Simulation summary

HSE06 gives a 2D sheet of MoS$_2$ (molybdenum disulphide) (+1.5% uniaxial strain along a shortest lattice vector) an ionization energy of 6.4 eV.

r2SCAN gives a 2D sheet of SnGeS$_2$Se$_2$ (+2% uniaxial strain along a shortest lattice vector) an ionization energy of 6.3 eV.

HSE06@PBE gives a 2D sheet of GeSb$_2$Te$_4$ (GST124) (+2% uniaxial strain along a shortest lattice vector, other dimensions held) an ionization energy of 5.2 eV.

PBE0@PBE predicts that a 2D sheet of WMoSe$_4$ (+1% biaxial strain in its plane) has an ionization energy of 5.8 eV.